Relaxed structures from a DFT study of Al on Zn's site at the threading edge (a-type) dislocation in ZnO (P63mc)

They can include metastable forms and reference structures, such as a clean host or a free molecule. Learned potentials proposed many of the starting structures, and made any amorphous part.

Carriers that the clean core traps (340 O and 340 Zn atoms, charge +2), relaxed in r2SCAN:
680
Lattice="27.3351 0 0 1.646 28.0585 -0.0001 0 0 10.4225" pbc="T T T"
Zn 9.115 9.186 0.002
Zn 19.768 11.289 0
Zn 22.879 11.284 0
Zn 7.668 12.106 0.005
Zn 21.318 14.099 0.007
Zn 18.264 14.239 0
Zn 24.378 14.22 -0.001
Zn 6.099 14.917 0.001
Zn 9.223 14.911 0.002
Zn 19.809 16.995 0.006
Zn 22.826 16.969 0.005
Zn 10.788 17.713 -0.001
Zn 21.282 22.705 0.003
Zn 21.327 19.685 0.162
O 9.128 9.232 1.944
O 6.19 9.266 1.938
O 19.635 0.174 1.975
O 23.015 0.197 1.972
O 16.256 0.253 1.975
O 26.449 0.327 1.969
O 12.831 0.44 1.976
O 2.569 0.51 1.972
O 9.402 0.632 1.98
O 6.003 0.656 1.979
O 17.959 2.924 1.97
O 21.325 2.893 1.968
O 24.708 2.943 1.968
O 14.574 3.037 1.973
O 0.799 3.079 1.97
O 11.145 3.244 1.981
O 4.255 3.286 1.98
O 7.7 3.458 1.997
O 19.664 5.642 1.967
O 22.995 5.644 1.966
O 16.332 5.716 1.969
O 26.346 5.724 1.967
O 2.408 5.891 1.972
O 12.967 5.867 1.974
O 5.871 6.2 1.993
O 9.525 6.153 1.992
O 21.326 8.443 1.963
O 18.144 8.496 1.964
O 24.513 8.494 1.963
O 15.009 8.642 1.964
O 27.656 8.646 1.962
O 3.361 8.877 1.957
O 11.967 8.854 1.96
O 19.772 11.308 1.964
O 22.875 11.303 1.963
O 16.703 11.459 1.964
O 25.948 11.451 1.962
O 1.624 11.696 1.96
O 13.692 11.688 1.962
O 4.572 11.997 1.953
O 10.746 11.974 1.955
O 7.668 12.12 1.959
O 21.318 14.128 1.962
O 24.361 14.245 1.959
O 18.282 14.265 1.961
O 15.29 14.525 1.962
O 27.352 14.519 1.96
O 3.01 14.774 1.959
O 12.299 14.763 1.961
O 6.094 14.921 1.963
O 9.229 14.916 1.963
O 19.833 17.047 1.956
O 22.805 17.016 1.953
O 25.753 17.336 1.957
O 16.88 17.357 1.96
O 1.428 17.57 1.961
O 13.871 17.571 1.962
O 4.514 17.715 1.962
O 10.795 17.713 1.963
O 7.657 17.762 1.963
O 21.333 19.971 2
O 18.579 20.185 1.955
O 24.052 20.158 1.95
O 27.054 20.347 1.955
O 15.564 20.365 1.959
O 2.849 20.474 1.958
O 6.045 20.543 1.96
O 9.257 20.547 1.961
O 12.444 20.483 1.961
O 21.28 22.728 2.005
O 17.783 22.922 1.983
O 24.781 22.88 1.983
O 14.356 23.13 1.971
O 28.237 23.086 1.968
O 4.293 23.223 1.965
O 10.993 23.247 1.968
O 7.648 23.278 1.966
O 19.595 25.525 1.984
O 22.968 25.502 1.983
O 26.407 25.639 1.974
O 16.162 25.709 1.977
O 2.527 25.823 1.968
O 12.735 25.902 1.973
O 5.951 25.959 1.969
O 9.343 25.987 1.972
Zn 16.243 2.137 2.589
Zn 19.635 2.054 2.588
Zn 23.027 2.078 2.587
Zn 26.45 2.208 2.587
Zn 12.816 2.325 2.591
Zn 2.569 2.392 2.589
Zn 6.011 2.546 2.594
Zn 9.379 2.523 2.594
Zn 17.984 4.793 2.591
Zn 21.33 4.762 2.59
Zn 24.686 4.813 2.59
Zn 0.74 4.947 2.591
Zn 14.621 4.907 2.592
Zn 11.2 5.112 2.6
Zn 4.188 5.152 2.6
Zn 7.695 5.354 2.608
Zn 19.721 7.501 2.598
Zn 22.934 7.504 2.598
Zn 16.534 7.567 2.599
Zn 26.128 7.575 2.597
Zn 1.921 7.704 2.598
Zn 13.415 7.688 2.599
Zn 4.931 7.894 2.598
Zn 10.397 7.867 2.599
Zn 18.19 10.345 2.604
Zn 21.322 10.293 2.604
Zn 24.459 10.343 2.603
Zn 15.118 10.493 2.601
Zn 27.539 10.495 2.601
Zn 3.211 10.725 2.595
Zn 12.111 10.704 2.596
Zn 6.152 11.091 2.61
Zn 9.167 11.062 2.612
Zn 19.755 13.148 2.607
Zn 22.879 13.143 2.606
Zn 16.694 13.307 2.601
Zn 25.954 13.297 2.6
Zn 13.704 13.545 2.596
Zn 1.61 13.552 2.595
Zn 4.599 13.84 2.605
Zn 10.714 13.819 2.605
Zn 7.66 13.96 2.613
Zn 21.309 15.954 2.61
Zn 18.243 16.104 2.6
Zn 24.396 16.081 2.599
Zn 15.29 16.383 2.597
Zn 27.35 16.376 2.596
Zn 3.022 16.628 2.601
Zn 12.283 16.618 2.601
Zn 6.1 16.775 2.606
Zn 9.21 16.77 2.606
Zn 22.78 18.835 2.603
Zn 19.861 18.871 2.608
Zn 16.997 19.217 2.595
Zn 25.631 19.193 2.593
Zn 1.326 19.432 2.593
Zn 13.963 19.434 2.595
Zn 4.466 19.579 2.594
Zn 7.652 19.627 2.596
Zn 10.832 19.576 2.596
Zn 23.067 21.844 2.551
Zn 19.485 21.9 2.557
Zn 16.021 22.198 2.572
Zn 26.556 22.173 2.567
Zn 2.628 22.337 2.578
Zn 12.648 22.346 2.582
Zn 5.982 22.414 2.584
Zn 9.313 22.417 2.586
Zn 21.278 24.623 2.59
Zn 17.835 24.802 2.586
Zn 24.72 24.758 2.584
Zn 14.403 25.009 2.586
Zn 28.178 24.963 2.582
Zn 4.27 25.101 2.583
Zn 11.018 25.123 2.588
Zn 7.652 25.153 2.587
Zn 19.575 27.418 2.588
Zn 22.975 27.393 2.588
Zn 26.407 27.525 2.585
Zn 16.148 27.598 2.587
Zn 2.528 27.706 2.584
Zn 5.963 27.843 2.587
Zn 12.72 27.788 2.588
Zn 9.342 27.868 2.591
Zn 7.648 8.373 2.768
O 19.847 18.826 4.549
O 22.786 18.794 4.544
O 19.635 2.072 4.577
O 23.026 2.1 4.575
O 16.242 2.157 4.579
O 26.45 2.236 4.574
O 12.815 2.349 4.582
O 2.57 2.42 4.58
O 9.382 2.534 4.59
O 6.008 2.557 4.589
O 17.984 4.812 4.573
O 21.33 4.782 4.571
O 24.685 4.836 4.571
O 14.621 4.928 4.577
O 0.741 4.973 4.574
O 11.194 5.136 4.589
O 4.196 5.179 4.588
O 7.697 5.331 4.61
O 19.72 7.512 4.567
O 22.933 7.516 4.566
O 16.533 7.575 4.566
O 26.129 7.586 4.564
O 1.923 7.712 4.561
O 13.412 7.693 4.564
O 4.924 7.902 4.556
O 10.396 7.873 4.56
O 7.641 8.087 4.606
O 18.183 10.345 4.569
O 21.322 10.297 4.569
O 24.464 10.345 4.568
O 15.106 10.486 4.568
O 27.55 10.49 4.566
O 3.224 10.724 4.563
O 12.096 10.7 4.566
O 6.172 11.043 4.559
O 9.144 11.011 4.562
O 19.75 13.142 4.569
O 22.883 13.138 4.568
O 16.678 13.294 4.566
O 25.967 13.286 4.565
O 1.625 13.541 4.566
O 13.687 13.532 4.567
O 4.617 13.816 4.565
O 10.695 13.792 4.567
O 7.659 13.931 4.568
O 21.309 15.939 4.564
O 18.231 16.083 4.561
O 24.405 16.063 4.558
O 15.285 16.37 4.568
O 27.353 16.364 4.566
O 3.029 16.61 4.568
O 12.274 16.598 4.57
O 6.103 16.757 4.569
O 9.206 16.751 4.57
O 17.009 19.204 4.566
O 25.616 19.183 4.563
O 1.321 19.414 4.568
O 13.968 19.415 4.57
O 4.464 19.565 4.568
O 7.651 19.616 4.569
O 10.833 19.562 4.57
O 19.452 21.905 4.598
O 23.106 21.861 4.599
O 16.01 22.191 4.581
O 26.569 22.169 4.578
O 2.631 22.335 4.572
O 12.645 22.343 4.575
O 5.982 22.415 4.571
O 9.313 22.417 4.573
O 21.276 24.601 4.603
O 17.832 24.814 4.587
O 24.722 24.773 4.585
O 14.403 25.021 4.579
O 28.178 24.98 4.575
O 4.269 25.116 4.573
O 11.018 25.135 4.576
O 7.652 25.166 4.574
O 19.575 27.427 4.586
O 22.974 27.403 4.584
O 26.408 27.549 4.577
O 16.146 27.618 4.581
O 2.528 27.732 4.575
O 12.721 27.805 4.581
O 5.961 27.862 4.578
O 9.342 27.884 4.581
Zn 19.635 0.191 5.197
Zn 23.014 0.216 5.192
Zn 16.257 0.271 5.194
Zn 26.449 0.354 5.19
Zn 2.569 0.534 5.191
Zn 12.829 0.46 5.193
Zn 9.401 0.64 5.194
Zn 6.002 0.666 5.193
Zn 17.959 2.936 5.193
Zn 21.325 2.906 5.192
Zn 14.574 3.049 5.191
Zn 24.707 2.958 5.189
Zn 0.799 3.096 5.188
Zn 4.257 3.301 5.19
Zn 11.142 3.256 5.191
Zn 7.699 3.435 5.196
Zn 19.665 5.642 5.191
Zn 22.995 5.645 5.19
Zn 16.33 5.712 5.188
Zn 26.35 5.723 5.184
Zn 2.422 5.886 5.173
Zn 12.956 5.859 5.178
Zn 5.911 6.216 5.157
Zn 9.493 6.157 5.163
Zn 21.326 8.432 5.201
Zn 18.145 8.482 5.201
Zn 24.512 8.48 5.2
Zn 15.013 8.624 5.2
Zn 27.651 8.628 5.199
Zn 11.979 8.841 5.2
Zn 3.346 8.868 5.199
Zn 6.196 9.226 5.21
Zn 9.115 9.186 5.213
Zn 19.768 11.289 5.212
Zn 22.879 11.284 5.211
Zn 16.695 11.44 5.207
Zn 25.956 11.432 5.206
Zn 1.627 11.684 5.202
Zn 13.687 11.674 5.202
Zn 4.582 11.979 5.205
Zn 10.734 11.953 5.206
Zn 7.668 12.106 5.216
Zn 21.318 14.099 5.219
Zn 18.264 14.239 5.211
Zn 24.378 14.22 5.211
Zn 15.274 14.513 5.202
Zn 27.367 14.509 5.201
Zn 3.024 14.763 5.206
Zn 12.284 14.75 5.206
Zn 6.099 14.917 5.212
Zn 9.223 14.911 5.213
Zn 19.809 16.995 5.218
Zn 22.826 16.969 5.216
Zn 25.766 17.335 5.2
Zn 16.866 17.353 5.201
Zn 1.438 17.565 5.206
Zn 13.859 17.564 5.207
Zn 4.519 17.716 5.209
Zn 10.788 17.713 5.21
Zn 7.656 17.766 5.21
Zn 18.579 20.191 5.205
Zn 24.046 20.165 5.203
Zn 15.561 20.37 5.205
Zn 27.056 20.356 5.203
Zn 2.849 20.485 5.203
Zn 12.443 20.491 5.205
Zn 6.044 20.556 5.203
Zn 9.257 20.558 5.205
Zn 21.282 22.705 5.214
Zn 17.777 22.946 5.205
Zn 24.79 22.908 5.206
Zn 28.237 23.113 5.196
Zn 4.291 23.246 5.195
Zn 14.356 23.151 5.198
Zn 7.647 23.297 5.196
Zn 10.994 23.266 5.197
Zn 19.598 25.535 5.2
Zn 22.965 25.513 5.2
Zn 16.161 25.733 5.196
Zn 26.408 25.667 5.195
Zn 2.527 25.851 5.192
Zn 12.734 25.922 5.195
Zn 5.95 25.981 5.193
Zn 9.342 26.004 5.194
Zn 21.327 19.685 5.373
O 6.19 9.266 7.15
O 19.635 0.174 7.186
O 23.015 0.197 7.183
O 16.256 0.253 7.187
O 26.449 0.327 7.181
O 12.831 0.44 7.187
O 2.569 0.51 7.183
O 9.402 0.632 7.191
O 6.003 0.656 7.19
O 17.959 2.924 7.181
O 21.325 2.893 7.18
O 24.708 2.943 7.179
O 14.574 3.037 7.184
O 0.799 3.079 7.181
O 11.145 3.244 7.192
O 4.255 3.286 7.191
O 7.7 3.458 7.208
O 19.664 5.642 7.178
O 22.995 5.645 7.177
O 16.332 5.716 7.18
O 26.346 5.724 7.178
O 2.408 5.891 7.183
O 12.967 5.867 7.186
O 5.871 6.2 7.205
O 9.525 6.153 7.204
O 21.326 8.444 7.175
O 18.144 8.496 7.175
O 24.513 8.494 7.174
O 15.009 8.643 7.175
O 27.656 8.646 7.173
O 3.361 8.877 7.169
O 11.967 8.854 7.172
O 9.128 9.232 7.155
O 19.772 11.308 7.175
O 22.875 11.303 7.175
O 16.703 11.459 7.175
O 25.948 11.451 7.173
O 1.624 11.696 7.172
O 13.692 11.688 7.173
O 4.572 11.997 7.164
O 10.746 11.974 7.166
O 7.668 12.121 7.17
O 21.318 14.128 7.173
O 24.361 14.245 7.17
O 18.282 14.265 7.172
O 15.29 14.525 7.173
O 27.352 14.519 7.171
O 3.01 14.774 7.171
O 12.299 14.763 7.172
O 6.094 14.921 7.174
O 9.229 14.916 7.174
O 19.833 17.047 7.168
O 22.805 17.017 7.164
O 25.753 17.336 7.168
O 16.881 17.357 7.171
O 1.427 17.57 7.172
O 13.871 17.571 7.174
O 4.514 17.715 7.173
O 10.795 17.713 7.174
O 7.657 17.762 7.175
O 21.334 19.972 7.211
O 18.58 20.185 7.166
O 24.052 20.158 7.161
O 27.054 20.347 7.167
O 15.565 20.365 7.17
O 2.849 20.474 7.169
O 6.045 20.543 7.172
O 9.257 20.547 7.173
O 12.444 20.483 7.172
O 21.28 22.728 7.216
O 17.783 22.922 7.195
O 24.781 22.88 7.194
O 14.356 23.13 7.183
O 28.237 23.086 7.179
O 4.293 23.223 7.176
O 10.993 23.247 7.179
O 7.648 23.278 7.177
O 19.595 25.525 7.196
O 22.968 25.502 7.194
O 26.407 25.639 7.185
O 16.162 25.709 7.188
O 2.527 25.823 7.18
O 12.735 25.902 7.185
O 5.951 25.959 7.181
O 9.343 25.987 7.183
Zn 16.243 2.137 7.8
Zn 19.635 2.054 7.799
Zn 23.027 2.078 7.798
Zn 26.45 2.208 7.798
Zn 12.816 2.325 7.802
Zn 2.569 2.392 7.801
Zn 6.011 2.546 7.805
Zn 9.379 2.523 7.806
Zn 17.984 4.793 7.802
Zn 21.33 4.762 7.801
Zn 24.686 4.813 7.801
Zn 0.74 4.947 7.802
Zn 14.621 4.907 7.804
Zn 11.2 5.112 7.811
Zn 4.188 5.152 7.811
Zn 7.695 5.354 7.819
Zn 19.721 7.501 7.809
Zn 22.934 7.504 7.809
Zn 16.534 7.567 7.81
Zn 26.128 7.575 7.809
Zn 1.921 7.704 7.809
Zn 13.415 7.688 7.81
Zn 4.931 7.894 7.809
Zn 10.397 7.867 7.811
Zn 18.19 10.345 7.816
Zn 21.322 10.293 7.816
Zn 24.459 10.343 7.815
Zn 15.118 10.493 7.813
Zn 27.539 10.495 7.812
Zn 3.211 10.725 7.806
Zn 12.111 10.704 7.807
Zn 6.152 11.091 7.822
Zn 9.167 11.062 7.823
Zn 19.755 13.148 7.818
Zn 22.879 13.143 7.818
Zn 16.694 13.307 7.812
Zn 25.953 13.297 7.811
Zn 13.704 13.545 7.807
Zn 1.61 13.552 7.807
Zn 4.599 13.84 7.817
Zn 10.714 13.819 7.817
Zn 7.66 13.96 7.824
Zn 21.309 15.954 7.821
Zn 18.243 16.104 7.811
Zn 24.395 16.081 7.81
Zn 15.29 16.383 7.808
Zn 27.35 16.376 7.807
Zn 3.022 16.628 7.812
Zn 12.283 16.618 7.813
Zn 6.1 16.775 7.817
Zn 9.21 16.77 7.817
Zn 22.781 18.835 7.815
Zn 19.862 18.872 7.819
Zn 16.998 19.217 7.806
Zn 25.631 19.192 7.805
Zn 1.326 19.432 7.804
Zn 13.964 19.434 7.806
Zn 4.466 19.579 7.805
Zn 7.652 19.627 7.807
Zn 10.832 19.576 7.807
Zn 23.067 21.844 7.762
Zn 19.485 21.9 7.769
Zn 16.021 22.198 7.784
Zn 26.556 22.173 7.778
Zn 2.628 22.337 7.789
Zn 12.647 22.346 7.794
Zn 5.982 22.414 7.796
Zn 9.313 22.417 7.797
Zn 21.278 24.623 7.801
Zn 17.835 24.802 7.797
Zn 24.719 24.758 7.795
Zn 14.403 25.009 7.797
Zn 28.178 24.963 7.793
Zn 4.27 25.101 7.795
Zn 11.018 25.123 7.799
Zn 7.652 25.153 7.798
Zn 19.575 27.418 7.8
Zn 22.975 27.393 7.799
Zn 26.407 27.525 7.796
Zn 16.148 27.598 7.799
Zn 2.528 27.706 7.796
Zn 5.963 27.843 7.798
Zn 12.72 27.788 7.8
Zn 9.342 27.868 7.802
Zn 7.648 8.373 7.98
O 19.635 2.072 9.788
O 23.026 2.1 9.786
O 16.242 2.157 9.79
O 26.45 2.236 9.785
O 12.815 2.349 9.794
O 2.57 2.42 9.791
O 9.382 2.534 9.801
O 6.008 2.557 9.8
O 17.984 4.812 9.784
O 21.33 4.782 9.782
O 24.685 4.836 9.782
O 14.621 4.928 9.788
O 0.741 4.973 9.785
O 11.194 5.136 9.8
O 4.196 5.179 9.8
O 7.697 5.331 9.822
O 19.72 7.512 9.778
O 22.933 7.516 9.777
O 16.533 7.575 9.777
O 26.129 7.586 9.775
O 1.923 7.712 9.772
O 13.412 7.693 9.775
O 4.924 7.902 9.768
O 10.396 7.873 9.771
O 7.641 8.087 9.818
O 18.183 10.345 9.78
O 21.322 10.297 9.78
O 24.464 10.345 9.779
O 15.106 10.486 9.779
O 27.55 10.49 9.778
O 3.224 10.724 9.774
O 12.096 10.7 9.777
O 6.172 11.043 9.77
O 9.144 11.011 9.774
O 19.75 13.142 9.78
O 22.883 13.138 9.779
O 16.679 13.294 9.778
O 25.967 13.286 9.776
O 1.625 13.541 9.777
O 13.687 13.532 9.779
O 4.617 13.816 9.776
O 10.695 13.792 9.778
O 7.659 13.931 9.779
O 21.309 15.939 9.776
O 18.231 16.083 9.772
O 24.405 16.063 9.769
O 15.285 16.37 9.779
O 27.353 16.365 9.777
O 3.029 16.61 9.779
O 12.274 16.598 9.781
O 6.103 16.757 9.78
O 9.206 16.751 9.781
O 19.847 18.826 9.76
O 22.786 18.794 9.755
O 17.01 19.204 9.778
O 25.616 19.183 9.774
O 1.321 19.414 9.779
O 13.968 19.415 9.781
O 4.464 19.565 9.78
O 7.651 19.616 9.781
O 10.833 19.562 9.781
O 19.452 21.905 9.809
O 23.106 21.86 9.81
O 16.01 22.191 9.792
O 26.569 22.169 9.789
O 2.631 22.335 9.784
O 12.645 22.343 9.786
O 5.982 22.415 9.783
O 9.313 22.417 9.784
O 21.276 24.601 9.814
O 17.832 24.814 9.798
O 24.722 24.773 9.796
O 14.403 25.021 9.79
O 28.178 24.98 9.787
O 4.269 25.116 9.784
O 11.018 25.135 9.787
O 7.652 25.166 9.785
O 19.575 27.427 9.797
O 22.974 27.403 9.795
O 26.408 27.549 9.788
O 16.146 27.618 9.793
O 2.528 27.732 9.786
O 12.721 27.805 9.792
O 5.961 27.862 9.789
O 9.342 27.884 9.792
Zn 19.635 0.191 10.408
Zn 23.014 0.216 10.404
Zn 16.257 0.271 10.405
Zn 26.449 0.354 10.401
Zn 2.569 0.534 10.402
Zn 12.829 0.46 10.404
Zn 9.401 0.64 10.405
Zn 6.002 0.666 10.405
Zn 17.959 2.936 10.404
Zn 21.325 2.906 10.403
Zn 14.574 3.049 10.402
Zn 24.707 2.958 10.4
Zn 0.799 3.096 10.399
Zn 4.257 3.301 10.401
Zn 11.142 3.256 10.402
Zn 7.699 3.435 10.407
Zn 19.665 5.642 10.402
Zn 22.995 5.645 10.401
Zn 16.33 5.712 10.399
Zn 26.35 5.723 10.395
Zn 2.422 5.886 10.384
Zn 12.956 5.859 10.389
Zn 5.911 6.216 10.368
Zn 9.493 6.157 10.374
Zn 21.326 8.432 10.412
Zn 18.145 8.482 10.412
Zn 24.512 8.48 10.411
Zn 15.013 8.624 10.411
Zn 27.651 8.628 10.41
Zn 11.979 8.841 10.412
Zn 3.346 8.868 10.41
Zn 6.196 9.226 10.421
Zn 16.695 11.44 10.418
Zn 25.956 11.432 10.418
Zn 1.627 11.684 10.413
Zn 13.687 11.674 10.414
Zn 4.582 11.979 10.416
Zn 10.734 11.953 10.417
Zn 15.274 14.513 10.413
Zn 27.367 14.509 10.412
Zn 3.024 14.763 10.417
Zn 12.284 14.75 10.418
Zn 25.766 17.336 10.411
Zn 16.866 17.353 10.413
Zn 1.438 17.565 10.418
Zn 13.859 17.564 10.419
Zn 4.519 17.716 10.42
Zn 7.656 17.766 10.421
Zn 18.579 20.191 10.417
Zn 24.046 20.165 10.415
Zn 15.561 20.37 10.416
Zn 27.056 20.356 10.414
Zn 2.849 20.485 10.414
Zn 12.443 20.491 10.416
Zn 6.044 20.556 10.415
Zn 9.257 20.558 10.416
Zn 17.777 22.946 10.417
Zn 24.79 22.908 10.417
Zn 28.237 23.113 10.408
Zn 4.291 23.246 10.407
Zn 14.356 23.151 10.41
Zn 7.647 23.297 10.407
Zn 10.994 23.266 10.409
Zn 19.598 25.535 10.411
Zn 22.965 25.513 10.411
Zn 16.161 25.733 10.408
Zn 26.408 25.667 10.406
Zn 2.527 25.851 10.404
Zn 12.734 25.922 10.406
Zn 5.95 25.981 10.404
Zn 9.342 26.004 10.405
